Computed values

HfWVIrO$_8$ (Pmmm) / DFT (LDA) (remark: doubtful) / energy relative to the composition-weighted average of HfWV$_2$O$_8$ and HfWIr$_2$O$_8$ in their Pmmm forms 13.33 meV atom⁻¹